Simulation summary

r2SCAN with semicore states predicts that an O atom (bonded to 4 Zn at 1.91 to 2.14 Å) in amorphous In-Zn mixed oxide with a molar In-to-Zn ratio of 1:5 (defect-free, quenched sample 4) (remark: such values missed their lab check; a learned potential made the glass) has a quadrupole coupling C_Q of ¹⁷O of -2.17 MHz.
r2SCAN + defect scattering theory predicts that a N interstitial defect paired with the Al vacancy in zirconium trialuminide (space group I4/mmm) (vacancy on the 4e Al site, D023 structure) (remark: not checked against measurements) has a residual resistivity in the dilute limit (averaged over directions) of 38.3 μΩ cm per at.%, a residual resistivity in the dilute limit (along a) of 27.8 μΩ cm per at.% and a residual resistivity in the dilute limit (along c) of 59.3 μΩ cm per at.%.
r²SCAN predicts that an In atom (neighbours O at 2.09, 2.18, 2.20, 2.22 and 2.33 Å; H at 1.81 Å; nearest metal Zn at 2.89 Å; 1.81 Å from the defect) at an O vacancy holding one H (charge +1; as H on metal; the missing O was bonded to 2 In and 1 Ga; nearest metals In at 2.0 Å, Ga at 2.0 Å, In at 2.1 Å, Ga at 3.2 Å and Zn at 3.6 Å) in amorphous In-Ga-Zn oxide (In:Ga:Zn = 2:1:2) (remark: not checked against measurements; a learned potential made the glass; includes a lasting rearrangement of the glass; without the cell's charged background, about 0.2 eV higher per unit of positive charge; with the core hole its sign may differ) has an initial-state In 1s binding-energy shift (relative to its element's mean in the defect-free film) of -0.03 eV and an initial-state In 1s binding-energy shift (relative to the same atom without the defect) of 0.33 eV.
r²SCAN gives Au on the Zr site in monoclinic zirconia (space group P2₁/c) (net spin 1 μB at charge -2 and 0 μB at charge -3, in a metastable form at charge -2) (remark: it has rearranged away from the named sites; the host also self-traps holes; such energies were too low in their lab check) a vertical emission energy if radiative (hole capture at charge -3) of 0.77 eV and a vertical photoionization energy (hole release from charge -2) of 3.80 eV.
GGA-PBEsol predicts that P on the Si site at the (103)[010] symmetric tilt grain boundary in C11b MoSi₂ (one solute atom per 0.99 nm²) (remark: not checked against measurements) has a segregation energy from a substitutional site in bulk MoSi2 (negative if bound) (most stable site) of 0.05 eV.
r2SCAN+rVV10 gives Me3Ga on the clean (100) face of ZrN (coverage 0.73 per nm², intact) a net Bader charge on the adsorbate of -0.23 e and a work function change on adsorption of 0.08 eV.
rev-vdW-DF2 predicts that a single Bi adatom on θ-TaN(0001), with a full layer of NH in the places of the next N (remark: the same calculation in r2SCAN+rVV10 missed its lab check on metal adatoms; it has partly or wholly broken a bond of the surface; an idealized termination) has an adsorption energy from the free atom (negative if bound) of -1.016 eV.
B2GP-PLYP-D3(BJ)//ωB97X-D3(BJ) gives the gas-phase dissociative ionization e⁻ + SbH(NEtMe)2 → SbH(NEtMe)⁺ + NEtMe + 2 e⁻ (remark: not checked against measurements) a thermochemical threshold energy at 0 K of 8.68 eV.
r2SCAN molecular dynamics gives a recoiling Hf atom in hafnium oxide (monoclinic baddeleyite structure, axes a < b < c, β = 99°, bonded to 7 O, 192-atom cell at 0 K, kicked along [0.39 -0.19 -1], 57° from pointing at a bonded neighbour, on a line that passes 1.2 Å from the O atom 3.5 Å ahead, one trajectory after a recoil of 42.8 eV) (remark: may be off, as a trajectory didn't conserve energy well) a distance of the struck atom from its site (at 92.59 fs) of 3.72 Å, a distance of the struck atom from its site (at 138.32 fs) of 3.88 Å, a distance of the struck atom from its site (at 208.14 fs) of 3.98 Å, a distance of the struck atom from its site (at 309.01 fs) of 3.79 Å, a distance of the struck atom from its site (at 462.7 fs) of 3.17 Å and a distance of the struck atom from its site (at 695.07 fs) of 0.95 Å.
r2SCAN with a full core hole predicts that an O atom (neighbours Ga at 1.86 Å (which has 5 O), Ga at 1.86 Å (4 O), Ga at 1.89 Å (5 O)) in glassy Ga₂O₃ (defect-free, quenched sample 8, 1 eV broadening, energy scale calibrated to ZnO's measured peak) (remark: not checked against measurements; a learned potential made the glass) has a peak cross-section of the O K-edge absorption (1st of 3 peaks) of 1.20 Mb, a peak cross-section of the O K-edge absorption (2nd of 3 peaks) of 1.00 Mb and a peak cross-section of the O K-edge absorption (3rd of 3 peaks) of 0.85 Mb.
RPBE//rev-vdW-DF2 gives the reaction TiCpCl3* → TiCpCl2* + Cl* on Al-terminated γ-TiAl(110) precovered with 17.5 Al per nm² (1.37 nm² cell) (remark: it binds differently on the clean surface; the clean surface's value is doubtful) an energy of the transition state less that on the clean surface, both relative to the gas of 0.02 eV.
GGA-PBEsol predicts that the band of the C-H stretch of CH2 bonded to C and N (mixed with the symmetric C-H stretch of CH3 bonded to N; the lower in wavenumber of 2 such; 3 modes per cell) at the reacting site after the step Si-H* + Hf(NEtMe)4 → Si-Hf(NEtMe)3* + HNEtMe on Si₀.₅Ge₀.₅(100)-(2×1):H (one H bonded to each dimer atom) (1.2 nm² cell) (remark: one random arrangement of the alloy; the product may have lower forms) has a mean length of the stretching bonds of 1.113 Å.